{"compound": "Bi7NiSb24S48", "space_group": "Cm", "method": "r2SCAN+rVV10", "calculated band-gap energy [eV]": 0.00}
{"compound": "Sc₅SnTe₅", "space_group": "C2/m", "method": "r2SCAN+rVV10", "calculated band-gap energy [eV]": 0.00}
{"compound": "barium metatantalate", "space_group": "P3̄1m", "method": "B3LYP", "calculated band-gap energy [eV]": 6.20, "experiment": "BaTa2O6 (orthorhombic): band gap 4.1 eV"}
{"compound": "Ca₃Ir₂In₂", "space_group": "Pbcm", "method": "hybrid DFT (HSE06)", "calculated band-gap energy [eV]": 0.00}
{"compound": "Mg₂GaSbN₄", "space_group": "Pmn2₁", "method": "hybrid DFT (HSE06)", "calculated band-gap energy [eV]": 2.70}
{"compound": "TlAg₃Cu₄Al₈Te₁₆", "space_group": "I4̄", "method": "HSEsol", "calculated band-gap energy [eV]": 0.58}
{"compound": "Sc₁₈Mo₂PoO₃₆", "space_group": "P3̄", "method": "r2SCANh", "calculated band-gap energy [eV]": 3.36}
{"compound": "Lu₈Y₇FeO₁₆(O₂)₈", "space_group": "Cm", "method": "DFT (r2SCAN)", "calculated band-gap energy [eV]": 2.12}
{"compound": "ThHfNb₂C₄", "space_group": "P2/m", "method": "DFT (r2SCAN)", "calculated band-gap energy [eV]": 0.00}
{"compound": "Ga₃V(NO₂)₄(NO₃)₁₆", "space_group": "C2", "method": "hybrid DFT (HSE06)", "calculated band-gap energy [eV]": 2.70}
{"compound": "Ca₂LaTaO₆", "space_group": "Pc", "method": "hybrid DFT (HSE06)", "calculated band-gap energy [eV]": 5.79}
{"compound": "CaBi₁₆Ni₇O₄₈", "space_group": "C2/m", "method": "r2SCAN+U", "calculated band-gap energy [eV]": 0.00}